DFT results

According to DFT-r2SCAN, interstitial O in non-crystalline InGaZnO4 (charge -2, as an oxide ion, with O bonded to Ga at 1.90 Å, Zn at 1.96 Å, Zn at 1.98 Å) (remark: a learned potential made the glass) has a highest harmonic frequency from a partial Hessian of the defect atoms only of 545 cm-1 and a net atomic charge of that O from Bader analysis of -1.30 e. At the transition-state theory on r2SCAN+rVV10 level, the reaction [C2HN3]H* + RuO4 → [C2HN3]ORuO2(OH)* at a full inhibitor layer of 1,2,4-triazole (bound by triazole + OH* → C2H2N3* + H2O; 3.4 per nm²) on amorphous SiO2 with 4.1 OH per nm² (1.45 nm² cell, gas at 10 Pa) (remark: not checked against measurements; one patch of a glass that a learned potential made; the slab has a lower form; with estimated vibrations) shows a lg(r_net / s⁻¹) per site, competing pathways excluded, T = 150 °C of -7.3, a lg(r_net / s⁻¹) per site, competing pathways excluded, T = 250 °C of -5.9 and a lg(r_net / s⁻¹) per site, competing pathways excluded, T = 350 °C of -4.9.